First-principles data

TASK gives H_i point defect near the interface of a-Al2O3 on a-In3GaZn2O8 (on the a-In3GaZn2O8 side, 2.1 Å from interface 1, bonds: 1 O at charge +1, 1 In and 1 Zn at charge -1) (remark: one site in one model; one charge is only metastable; the glass itself may hold the carrier; includes a wider rearrangement of the stack; the same calculation in HSE06 missed its lab check) a +1/-1 CTL referenced to the VBM of amorphous In3GaZn2O8 of 2.50 eV.

hybrid DFT (HSE06) predicts that defect complex of an oxygen vacancy and an added hydrogen atom near the a-HfO2/a-In3GaZn2O8 heterointerface (in the amorphous In3GaZn2O8, 1.2 Å away from interface 1) (remark: one site in one model; the passivant doesn't stay bonded at the defect; a nearby site is lower; a lower state of another sort isn't counted; includes a wider rearrangement of the stack; its depth differs with its charge; this method missed its lab check) has a +3/+2 CTL referenced to the VBM of amorphous In3GaZn2O8 of 1.09 eV.